Calculated properties

r²SCAN+rVV10 run on Cu2HgSiTe2Se2 (C2) finished: band-gap shift per unit pressure = 43.3 meV/GPa, calculated band-gap deformation potential dE_g/d ln V = -2.71 eV, calculated direct-gap volume deformation potential a_V = -2.71 eV, bulk modulus B = 62.5 GPa